First-principles data

Crystal	System	Method	Remark	Result
S substituting for Si at the coincidence interface of tetragonal MoSi2(110) with Si-terminated 3C-SiC(111)	one solute atom per 0.71 nm², matched at 4:9 surface cells, rotated by 0.1°, SiC strained by -2% and -2.3%	r2SCAN meta-GGA	not checked against measurements; an idealized interface, with no sites tried inside the SiC; includes a transfer of charge that parted faces wouldn't have	segregation energy at the SiC fracture surface relative to substitutional solute in bulk MoSi2 (negative if favourable) -3.20 eV
Mo-site Mn substitution at the coincidence interface joining tetragonal MoSi2(110) to Ti(0001)	solute coverage 1 atom per 0.71 nm², 4:9 coincidence cell, 0.1° rotation, Ti strained 2.8% and 2.5%	r2SCAN meta-GGA	not checked against measurements; an idealized interface, with no sites tried inside the Ti; the conductor would break within itself first	free surface segregation energy, substitutional bulk MoSi2 reference, solute at the Ti fracture surface, negative for binding 0.85 eV
Al substituting for Si at the (211) twin boundary in C11b MoSi2	1 solute atom per 0.85 nm²	r2SCAN meta-GGA	not checked against measurements	FS segregation energy of the solute from a substitutional site in bulk MoSi2, minimum-energy site on either fracture surface (negative = bound) 0.04 eV